crystal	symmetry	functional	shear modulus G [GPa]	elastic modulus [GPa]
AgPSe3	C2/m	DFT-r2SCAN	7	18
ScIn3S6	I41/amd	r2SCAN+rVV10	23	61
Ti2CuGa	#123	DFT-r2SCAN	66	169
Ca2Zn7Al	#115	DFT-PBEsol	23	62
KNa2Mg2H7	#139	r2SCAN+rVV10	29	67
CoAs2O6	#162	r2SCAN+U	86	221
NbV3O8	#8	DFT-r2SCAN	56	151
Ta3Si2	#127	DFT-r2SCAN	130	327